First-principles data

[Ca(C5H7O2)(H2O)5]+ in water, pentagonal bipyramidal, singlet, ligand bound by 2 carbonyl O; ligand, in any protonation state: acetylacetonate by B3LYP-D4/C-PCM with no outer waters → bond length from Ca to the ligand's carbonyl O 2.331 Å, shortest Ca–O_w bond distance 2.412 Å, longest Ca–water bond distance 2.463 Å